- Ga2CO (11-20) surface in R3m, no. 160, 8.2 Å film: DFT-PBE IP 5.0 eV